First-principles data

LAK predicts that Al3AsP2 (C2/c) has an electronic DOS in a window of about ±0.4 eV centered on the Fermi energy of 0.283 states/eV per atom.

DFT (PBEsol) predicts that Ta2WCo9 (R3m) has an electronic DOS in a window of about ±0.4 eV centered on the Fermi energy of 0.972 states/eV per atom.

DFT-LDA predicts that Ga2HfZr (C2) has an electronic DOS in a window of about ±0.4 eV centered on the Fermi energy of 0.611 states/eV per atom.

v2-sregTM gives Ca4Ir2N4PtRh (Fmmm) an electronic DOS in a window of about ±0.4 eV centered on the Fermi energy of 0.342 states/eV per atom.

HSE06 hybrid DFT gives zeta-MnZn13 an electronic DOS in a window of about ±0.4 eV centered on the Fermi energy of 0.240 states/eV per atom, a near-E_F spin polarization of -17.52 % and a maximum site-projected spin moment of 3.702 μB.

DFT-LDA predicts that HfSe2SnTe2 (P3m1) (at 6 GPa) has an electronic DOS in a window of about ±0.4 eV centered on the Fermi energy of 0.332 states/eV per atom.

r2SCAN meta-GGA predicts that Co6Ge5Al (Cmmm) has an electronic DOS in a window of about ±0.4 eV centered on the Fermi energy of 0.246 states/eV per atom, a near-E_F spin polarization of 25.13 % and a maximum site-projected spin moment of 0.952 μB.

r2SCAN meta-GGA gives ZrWN2 (P-6) an electronic DOS in a window of about ±0.4 eV centered on the Fermi energy of 0.160 states/eV per atom.

vdW-DF-cx gives Cr2N4TaTi (Cm) an electronic DOS in a window of about ±0.4 eV centered on the Fermi energy of 0.396 states/eV per atom.

DFT (PBEsol) predicts that NpSn3 (Pm-3m) has an electronic DOS in a window of about ±0.4 eV centered on the Fermi energy of 1.656 states/eV per atom and a maximum site-projected spin moment of 3.817 μB. Experimentally, it has an ordered moment of 0.29 μB (AuCu3 type, for Np, from Mössbauer effect, not neutrons).

r2SCAN meta-GGA gives Co3GeY3 (Cmcm) an electronic DOS in a window of about ±0.4 eV centered on the Fermi energy of 1.057 states/eV per atom, a G_H of 30.37 GPa, a Hill-averaged Young's modulus of 82.60 GPa, a Poisson's ratio (Hill) of 0.360, a longitudinal acoustic velocity (polycrystalline average) of 4.569 km/s and a polycrystalline transverse sound velocity of 2.138 km/s.

r2SCAN+rVV10 gives Cu3IrSc4 (I4/mmm) (I4/mmm order with 50% unlike pairs) an electronic DOS in a window of about ±0.4 eV centered on the Fermi energy of 0.644 states/eV per atom and a ΔE relative to the P4/mmm configuration of -16.41 meV/atom.

DFT (PBEsol) predicts that Al3In3N3P2Sb (Pmm2) has an electronic DOS in a window of about ±0.4 eV centered on the Fermi energy of 0.257 states/eV per atom.

DFT-LDA gives Cu3Nb2S8 (P-3m1) an electronic DOS in a window of about ±0.4 eV centered on the Fermi energy of 0.620 states/eV per atom and a maximum site-projected spin moment of 0.000 μB.

OFR2 predicts that Bi8CoRh2Zn (I4/mmm) has an electronic DOS in a window of about ±0.4 eV centered on the Fermi energy of 0.511 states/eV per atom.

DFT (PBEsol) predicts that Co2GePtSi (Amm2) has an electronic DOS in a window of about ±0.4 eV centered on the Fermi energy of 0.805 states/eV per atom and a maximum site-projected spin moment of 0.919 μB.